Simulation summary

Q: What does r²SCAN give for a (11-20) slab of InAlAsSb in P3m1 (d_slab = 6.5 Å)?
A: The ionization potential is 5.33 eV.

Task: estimate the MS2 result for the (110) surface of zinc-blende InSb in F-43m (6.9 Å film).
Answer: ionization potential 4.71 eV
Experimentally, the (110) surface of InSb (F-43m) has an ionisation energy of 4.77 eV (single crystal, (110) face, 300 K, p-type, 5e14 cm-3, photoelectric emission).

Q: What does PBE0@PBE give for the (11-20) surface of K4ZnAs2 in R-3m (8.5 Å film)?
A: The ionization potential is 3.64 eV.

Task: estimate the SCAN result for a (100) slab of In2GaP3 in I-4m2 (d_slab = 10.1 Å).
Answer: ionization potential 5.38 eV

Task: estimate the GGA-PBE result for a (11-20) slab of InBP2 in R3m (d_slab = 7.3 Å).
Answer: ionization potential 4.98 eV

Task: estimate the LDA result for a (100) slab of NaAg4Br5 in C2/m (d_slab = 12.0 Å).
Answer: ionization potential 6.22 eV

Q: What does r²SCAN give for a sheet of WMoO6 in Pm (2 ML) (remark: doubtful)?
A: The ionization potential is 9.11 eV.

Q: What does HSEsol give for a sheet of Sn3GeSe8 in P-3m1 (2 ML)?
A: The ionization potential is 6.40 eV.

Task: estimate the GGA-PBE result for the (110) surface of chalcopyrite ZnGeAs2 in I-42d (4.1 Å film).
Answer: ionization potential 5.37 eV

Q: What does GGA-PBE give for a (11-20) slab of ScTlSe2 in R-3m (d_slab = 5.8 Å)?
A: The ionization potential is 4.15 eV.

Q: What does HSE give for the (11-20) surface of Y2ScGaN4 in R3m (6.6 Å film)?
A: The ionization potential is 3.79 eV.

Task: estimate the GGA-PBEsol result for the (001) surface of MgGeO2 in Pnma (10.1 Å film).
Answer: ionization potential 5.46 eV